Computed values

We ran AM05 on AgPd (space group P3m1) (+1.2% biaxial strain in the (11-20) plane) and found that its volume is 15.7 Å³ per atom.
We ran PET-MAD-S 1.6 (machine-learned potential) on MgZnO2 (space group R3m) (+0.8% (0001) biaxial strain) and found that its volume is 11.9 Å³ per atom.